Simulation summary

We ran PBEsol on TiTaCu5Pt (space group Pmm2) and found that its density of states within about 0.2 eV of the Fermi level is 0.696 states/eV per atom.